First-principles data

According to LAK on r²SCAN geometries, a Zn atom (bonded to 4 O at 1.90 to 2.31 Å) in amorphous InGaZnO4 (cooled at 270 K/ps) (defect-free, quenched sample 8) (remark: such values missed their lab check; a learned potential made the glass) has a quadrupole coupling C_Q of ⁶⁷Zn of -33.3 MHz.
According to rev-vdW-DF2, ZrCp(NMe2)3 adsorbed on Ru(0001), with a full layer of H in fcc hollows (coverage 0.99 per nm², intact) (remark: not checked against measurements; at best metastable, as a reacted form is lower in r2SCAN+rVV10) has an adsorption energy (negative if bound) of -0.89 eV.
At the r²SCAN+rVV10 level, one HCl molecule in a-SiCN:H with 39 at.% H (modeled as Si36N22C28H54) (at one cell's bottleneck, in a ring of 13 Si, 10 C and 3 N atoms, centred 1.73 Å from the nearest atom of the undisturbed glass, closest contact H to H 1.98 Å) (remark: the glass is a bond-switching model; for the intact gas, which may also react with the glass) shows a length of the hop over the barrier of 5.6 Å, a largest net move of an atom of the glass in the hop over the barrier of 0.2 Å, a barrier of that single hop from its shallower side (at coarser settings) of 0.93 eV and a barrier of that single hop from its deeper side (at coarser settings) of 1.04 eV.
According to LAK ΔSCF on r²SCAN geometries, an O atom (neighbours Ga at 1.81 Å (which has 4 O), In at 2.18 Å (7 O), In at 2.21 Å (6 O), In at 2.63 Å (5 O); 2.59 Å from the defect) at interstitial H (charge -1; as H on metal; nearest metals In at 1.9 Å, In at 2.0 Å, Ga at 2.8 Å, Ga at 3.0 Å and In at 3.1 Å) in amorphous In-Ga-Zn oxide (In:Ga:Zn = 10:1:1) (remark: not checked against measurements; a learned potential made the glass; usually not the lowest form at this charge; without the cell's charged background, about 0.2 eV higher per unit of positive charge) has a core-level O 1s binding-energy shift (relative to its element's mean in the defect-free film) of 0.10 eV.